First-principles data

Ti3WSi8 (space group C222), neutral Si vacancy (next to 5 Si, 3 Ti and 2 W), 24-atom cell, from the pure elements by PET-MAD-S 1.6 (machine-learned potential) -> E_form 1.6 eV
ZrIrSi(100) surface (space group Pnma, No. 62), thickness t = 13.0 Å by SCAN+rVV10 -> WF 4.9 eV
KAuBr6 (space group P-1, No. 2) by GGA-PBEsol -> computed largest E_g near the Fermi energy 1.082 eV, computed HOMO-LUMO gap 1.082 eV
SrPt2GaAl (space group I-4m2) by r²SCAN -> length of lattice vector a 4.230 Å, c lattice constant 11.14 Å, ρ 9.573 g/cm³, nearest-neighbor distance averaged over all atoms 2.686 Å, minimum nearest-neighbour distance 2.533 Å
Y6Al2N (space group Fm-3m, No. 225), neutral interstitial H, 36-atom simulation cell by GGA-PBEsol -> D(E) averaged from about 0.4 eV below to about 0.4 eV above E_F 0.742 states/eV per atom
Nb3S4 (space group P63/m, No. 176), Nb-site Sn, on 1 of 12 sublattice sites by SG4 -> D(E) averaged from about 0.4 eV below to about 0.4 eV above E_F 0.406 states/eV per atom
ordered InP0.5As0.5(100) surface (space group Pmn21, No. 31), thickness t = 8.5 Å by HSE -> computed energy band gap 1.7 eV
La2YCu3O6 (space group C2/m) by GGA-PBEsol -> minimum nearest-neighbour distance 1.795 Å
ScIBr (space group P21/m, No. 11) by SCAN+rVV10 -> atomic volume 30 Å³/atom
2H-SnS2 (space group P-3m1), Li substituting for Sn, 11.1% Li by r2SCAN+rVV10 (remark: doubtful: the moment doesn't fit the electron count, so bands are partly filled on this k-mesh) -> M_tot per cell 1.551 μB, max. atomic spin moment m_s 0.207 μB
WPt9In2 (space group P4/mmm), Co substituting for Pt (site 3 of 4), 1 in 18 by SOGGA (remark: doubtful) -> M_tot per cell 1.319 μB
InGaS3 (space group Cmc21, No. 36), two-dimensional (2D) nanosheet, 1L by HLE17 -> CBM effective mass 0.44 m_e
FrAgSnCl2F4 (space group C2) by GGA-PBEsol -> atomic volume 25 Å³/atom
HfZr5N6 (space group P-6m2) by BEEF-vdW -> D(E) averaged from about 0.4 eV below to about 0.4 eV above E_F 0.264 states/eV per atom
A15 V3Ge (space group Pm-3n, No. 223), Ge-site Be, on 1 of 8 sublattice sites by GGA-PBEsol -> energy of substitution 1.9 eV
AgCu2 (space group P3112, No. 151) by MACE-MPA-0 (machine-learned potential) -> min. optical phonon freq. at Γ (imag. as negative) 64.47 1/cm
Au5Ga2Ge2(110) surface (space group C2/m, No. 12), thickness t = 10.5 Å by BEEF-vdW -> WF 4.7 eV
Ti3Ni4 (space group R-3, No. 148), Ti-site Bi, on 1 of 12 sublattice sites by HSEsol (remark: doubtful: the cells may differ in a second way, such as a distortion that only some of them made, so their differences needn't come from the stated change) -> D(E) averaged from about 0.4 eV below to about 0.4 eV above E_F 0.406 states/eV per atom
CdSiPAs (space group Cc), (010) surface, 4.1 Å film by HISS -> E_vac − E_CBM 4.1 eV
SrCaCuGe2Si (space group Fmmm), Na substituting for Ca, 1 in 4 by HSE12s -> D(E) averaged from about 0.4 eV below to about 0.4 eV above E_F 0.205 states/eV per atom
ordered Mg0.75Hg0.25Te0.5Se0.5 (space group Cmm2, No. 35) by mBEEF -> atomic volume 30 Å³/atom
Cs2RuO2Cl4 (space group I4/mmm, No. 139) by GGA-PBEsol (remark: doubtful) -> CBM effective mass 8.62 m_e
potassium trifluorostannate(II) (space group R-3, No. 148), (10-11) facet, thickness t = 10.7 Å by HSE -> computed min. direct gap 4.756 eV
Ce2Ni2Sn (space group Immm), (010) surface, 11.5 Å film by r²SCAN -> computed energy band gap 0.0 eV